Simulation summary

| compound | system | method | remark | result |
|---|---|---|---|---|
| amorphous In-Ga mixed oxide with a molar In-to-Ga ratio of 1:2 | nearest metal to an H on metal at interstitial H (charge -1) | LAK on r²SCAN geometries | such values missed their lab check, which had only other elements; a learned potential made the glass; some sites include a lasting rearrangement of the glass; most sites probably have a lower form | mean magnitude of the ¹¹⁵In quadrupolar coupling constant C_Q over 4 sites where that atom is In 257 MHz; unsigned quadrupolar coupling C_Q of the ¹¹⁵In nucleus, lowest value among 4 sites where the species is In 202 MHz; largest absolute ¹¹⁵In quadrupole coupling constant C_Q among 4 sites where the atom is In 364 MHz; standard deviation (1σ) of the magnitude of the ¹¹⁵In quadrupolar coupling constant C_Q over 4 In sites 75 MHz |
| reaction FeBr(CO)(g) + e⁻ → FeBr⁺(g) + CO(g) + 2e⁻ | - | B2GP-PLYP-D3(BJ)//ωB97X-D3(BJ) | not checked against measurements | thermodynamic energy threshold E_thr at 0 K 9.74 eV |
| a-SiO2 (4.1 OH/nm²) | adsorbed product of the step O-H* + AlCl3 → O-AlCl2* + HCl, surface coverage 0.69 nm⁻² | r²SCAN on r²SCAN+rVV10 geometries | one small patch, and a learned potential made the glass; the surface is metastable, as it has a lower form; the product may have lower forms | ΔE_vac relative to the adsorbate-free surface 0.53 eV |
| slab model of the orthorhombic Pca21 ZrO2 (111) surface (free-standing, 3 cation layers) | polar axis along c, 4 H2O adsorbed on each surface and 1 H⁺ transferred from the positive to the negative surface per 46 Å² cell | r²SCAN+rVV10 | not checked against measurements | mean bond length of oxygen with 3 cation neighbours on the positively polarised face 2.13 Å; mean Bader charge q_B of μ_3-O at the surface on the positive side of the polarization -1.32 e; mean bond length of oxygen with 4 cation neighbours on the positively polarised face 2.20 Å; mean Bader charge q_B of μ_4-O at the surface on the positive side of the polarization -1.34 e; mean M–(μ_1-OH) distance on the P+ side 2.09 Å; Bader charge averaged over OH species bonded to 1 cation at the surface with positive bound charge -0.69 e |